We ran r²SCAN+rVV10 on non-crystalline Ge0.14As0.16Se0.7 (remark: a learned potential made the glass; this method failed its lab check; its conductivities tend to be low) and found that its Allen-Feldman thermal conductivity (100 K) is 0.129 W/(m K), its Allen-Feldman thermal conductivity (150 K) is 0.136 W/(m K), its Allen-Feldman thermal conductivity (200 K) is 0.140 W/(m K), its Allen-Feldman thermal conductivity (250 K) is 0.142 W/(m K), its Allen-Feldman thermal conductivity (400 K) is 0.144 W/(m K) and its Allen-Feldman thermal conductivity (500 K) is 0.144 W/(m K).

When amorphous Ge32Sb15Te53 is calculated with r²SCAN+rVV10 (remark: a learned potential made the glass; this method failed its lab check; its conductivities tend to be low), the Allen-Feldman thermal conductivity (600 K) is 0.168 W/(m K).

When non-crystalline In0.64Ga0.36O1.5 is calculated with r²SCAN+rVV10 (remark: a learned potential made the glass; this method failed its lab check; its conductivities tend to be low), the Allen-Feldman thermal conductivity (100 K) is 0.454 W/(m K), the Allen-Feldman thermal conductivity (150 K) is 0.596 W/(m K), the Allen-Feldman thermal conductivity (200 K) is 0.693 W/(m K), the Allen-Feldman thermal conductivity (250 K) is 0.760 W/(m K), the Allen-Feldman thermal conductivity (400 K) is 0.862 W/(m K) and the Allen-Feldman thermal conductivity (500 K) is 0.892 W/(m K).

We ran r²SCAN+rVV10 on non-crystalline Ga0.19Ge0.14Te0.67 (remark: a learned potential made the glass; this method failed its lab check; its conductivities tend to be low) and found that its Allen-Feldman thermal conductivity (100 K) is 0.128 W/(m K), its Allen-Feldman thermal conductivity (150 K) is 0.133 W/(m K), its Allen-Feldman thermal conductivity (200 K) is 0.135 W/(m K), its Allen-Feldman thermal conductivity (250 K) is 0.136 W/(m K), its Allen-Feldman thermal conductivity (400 K) is 0.137 W/(m K) and its Allen-Feldman thermal conductivity (500 K) is 0.137 W/(m K).

When Sn-Ga-Zn-O glass (cation ratio Sn:Ga:Zn = 63:27:10) is calculated with r²SCAN+rVV10 (remark: a learned potential made the glass; this method failed its lab check; its conductivities tend to be low), the Allen-Feldman thermal conductivity (600 K) is 0.932 W/(m K).

When non-crystalline Si0.71B0.24P0.05O1.905 is calculated with r²SCAN+rVV10 (remark: a learned potential made the glass; the cells have voids; this method failed its lab check; its conductivities tend to be low), the Allen-Feldman thermal conductivity (100 K) is 0.407 W/(m K), the Allen-Feldman thermal conductivity (150 K) is 0.555 W/(m K), the Allen-Feldman thermal conductivity (200 K) is 0.660 W/(m K), the Allen-Feldman thermal conductivity (250 K) is 0.738 W/(m K), the Allen-Feldman thermal conductivity (400 K) is 0.883 W/(m K) and the Allen-Feldman thermal conductivity (500 K) is 0.938 W/(m K).

We ran r²SCAN+rVV10 on non-crystalline Ge0.29As0.21Te0.42Se0.08 (remark: a learned potential made the glass; this method failed its lab check; its conductivities tend to be low) and found that its Allen-Feldman thermal conductivity (600 K) is 0.137 W/(m K).

When non-crystalline HfSrScOxNy (Hf:Sr:Sc = 64:22:14, O:N = 82:18) is calculated with r²SCAN+rVV10 (remark: a learned potential made the glass; this method failed its lab check; its conductivities tend to be low), the Allen-Feldman thermal conductivity (600 K) is 0.830 W/(m K).

We ran r²SCAN+rVV10 on non-crystalline Si0.48Al0.32Y0.2O1.74 (remark: a learned potential made the glass; this method failed its lab check; its conductivities tend to be low) and found that its Allen-Feldman thermal conductivity (100 K) is 0.416 W/(m K), its Allen-Feldman thermal conductivity (150 K) is 0.581 W/(m K), its Allen-Feldman thermal conductivity (200 K) is 0.697 W/(m K), its Allen-Feldman thermal conductivity (250 K) is 0.782 W/(m K), its Allen-Feldman thermal conductivity (400 K) is 0.928 W/(m K) and its Allen-Feldman thermal conductivity (500 K) is 0.979 W/(m K).

We ran r²SCAN+rVV10 on amorphous Si69Mg31 oxynitride with 50% N (remark: a learned potential made the glass; this method failed its lab check; its conductivities tend to be low) and found that its Allen-Feldman thermal conductivity (600 K) is 1.44 W/(m K).

When non-crystalline SiCaOxNy (Si:Ca = 63:37, O:N = 60:40) is calculated with r²SCAN+rVV10 (remark: a learned potential made the glass; this method failed its lab check; its conductivities tend to be low), the Allen-Feldman thermal conductivity (600 K) is 1.07 W/(m K).

We ran r²SCAN+rVV10 on non-crystalline Si0.92O0.08 (2.261 g/cc) (remark: a learned potential made the glass; this method failed its lab check; its conductivities tend to be low) and found that its Allen-Feldman thermal conductivity (100 K) is 0.454 W/(m K), its Allen-Feldman thermal conductivity (150 K) is 0.596 W/(m K), its Allen-Feldman thermal conductivity (200 K) is 0.676 W/(m K), its Allen-Feldman thermal conductivity (250 K) is 0.723 W/(m K), its Allen-Feldman thermal conductivity (400 K) is 0.783 W/(m K) and its Allen-Feldman thermal conductivity (500 K) is 0.799 W/(m K).

When amorphous Si32Ge25Se43 is calculated with r²SCAN+rVV10 (remark: a learned potential made the glass; this method failed its lab check; its conductivities tend to be low), the Allen-Feldman thermal conductivity (600 K) is 0.218 W/(m K).

When non-crystalline HfSiOxNy (Hf:Si = 74:26, O:N = 57:43) is calculated with r²SCAN+rVV10 (remark: a learned potential made the glass; this method failed its lab check; its conductivities tend to be low), the Allen-Feldman thermal conductivity (100 K) is 0.344 W/(m K), the Allen-Feldman thermal conductivity (150 K) is 0.471 W/(m K), the Allen-Feldman thermal conductivity (200 K) is 0.573 W/(m K), the Allen-Feldman thermal conductivity (250 K) is 0.652 W/(m K), the Allen-Feldman thermal conductivity (400 K) is 0.789 W/(m K) and the Allen-Feldman thermal conductivity (500 K) is 0.834 W/(m K).

When non-crystalline Zr0.83Hf0.17Ox is calculated with r²SCAN+rVV10 (remark: a learned potential made the glass; this method failed its lab check; its conductivities tend to be low), the Allen-Feldman thermal conductivity (600 K) is 1.13 W/(m K).

When non-crystalline Ge0.37Se0.13S0.5 is calculated with r²SCAN+rVV10 (remark: a learned potential made the glass; this method failed its lab check; its conductivities tend to be low), the Allen-Feldman thermal conductivity (600 K) is 0.221 W/(m K).